Computed values

At the PBE level, Nd2Cr4Si5 (No. 72) shows an a-axis length of 7.924 Å, a unit cell dimension b of 16.93 Å and a cell parameter along the c axis of 5.130 Å.

Experimentally, MgSiN2 (Pna21) at ambient pressure has a density of 3.12 g/cm³ (X-ray density, X-ray powder diffraction). At the PBE level, chalcopyrite MgSiN2 (No. 122) (at 2.5 GPa) shows an a-axis length of 4.608 Å, a cell parameter along the c axis of 8.019 Å, a mass per unit volume of 3.137 g/cm3, an average nearest-neighbour interatomic distance of 1.841 Å, a minimum first-shell coordination distance d_min of Si of 1.757 Å and a longest Si bond length in the first coordination shell of 1.757 Å.